HSE06-D3(BJ) gives the band of the bend of OH bonded to Si (mixed with the Si-O stretch of OH bonded to Si; motion of the slab's own bonds; 2 modes per cell) at the reacting site before the step O-H* + SiMe3(NMe2) → O-SiMe3* + HNMe2 on OH-terminated α-cristobalite SiO2(101) with 4.9 single Si-OH groups per nm² (cell area 1.6 nm²) (remark: such values missed their lab check in r2SCAN+rVV10) a harmonic band position averaged over modes with intensities as weights of 986 cm-1.